First-principles data

Calculations on the initial uptake of tricarbonyl(trimethylenemethane)ruthenium after the inhibitor butylphosphonic acid (100 Pa; a layer with a one-molecule gap in each cell wherever it stays, which leaves SiOCH with none) on bare Ru(0001) versus methylated amorphous SiO2 (a model of SiOCH), with 2.8 Si-CH3 and 1.4 OH per nm² (precursor at 10 Pa) with transition-state theory on optB88-vdW//r2SCAN+rVV10 (no better than guessing on published processes) (remark: r2SCAN+rVV10 missed its lab check on sticking probabilities; first steps on ideal surfaces, not a film's selectivity; one patch of a glass that a learned potential made; the slab may have a lower form; this approach missed its lab check on selectivity; uptake on Ru(0001) is rough; uptake on SiOCH may be too low) yield a log10 of the uptake rate on Ru(0001) over that on SiOCH (150 °C) of -17.1.